## Cr(BF4)2 (No. 15)
r²SCAN+U and HSE06 results
low-frequency dielectric constant: 4.1

## Ag2GeP2 (No. 122)
HSE06 + SOC results
intrinsic Seebeck coefficient at 300 K: 25 uV/K
intrinsic Seebeck coefficient at 600 K: -5 uV/K
intrinsic Seebeck coefficient at 900 K: -18 uV/K